Computed values

Calculations on decomposition of adsorbed Al(CH₃)₃F to adsorbed Al(CH₃)₂F and adsorbed CH₃ on the Ru(0001) surface with rev-vdW-DF2 (remark: this method missed its lab check; a bond is so stretched that an adsorbate may be little more than its pieces; a pose with a barely broken bond is lower; a reactant or product has no intact minimum) yield an activation barrier from the adsorbed reactant of 0.04 eV.
With r²SCAN+rVV10//rev-vdW-DF2, we obtain for the surface reaction HCOO_ads → HCO_ads + O_ads on single-crystal Mo(110) (remark: the same calculation in rev-vdW-DF2 missed its lab check) an activation barrier from the adsorbed reactant of 0.26 eV.